Computed values

Ca2MgRh3, (10-10) film, about 10 Å thick (on the ordered crystal's own axes), with La for the outermost Ca | PBEsol | work function Φ 2.87 eV
Hf4Se in I-42d, (100) surface, 12.4 Å film | HSE06 | work function Φ 3.12 eV
SrCaAg(100) slab in No. 107, 7.6 Å slab | r2SCAN (remark: doubtful: the cells may differ in a second way, such as a distortion that only some of them made, so their differences needn't come from the stated change) | work function Φ 2.82 eV
Rh6Al2B(111) slab in No. 225, 9.0 Å slab | PBEsol | work function Φ 4.98 eV
HfZrTi2Se8, As substitutional on Se (next to 2 Ti and 1 Zr) in a sheet, 1/32 substitution | r2SCAN | work function Φ 5.87 eV
CaPd3Au2(0001) slab in No. 166, 14.0 Å slab | r2SCAN | work function Φ 3.70 eV
LaHfNbN3(100) slab in No. 11, 11.1 Å slab | HSE06 | work function Φ 3.05 eV
HfCoSi(001) slab in No. 62, 14.0 Å slab | r2SCAN+rVV10+SOC | work function Φ 3.72 eV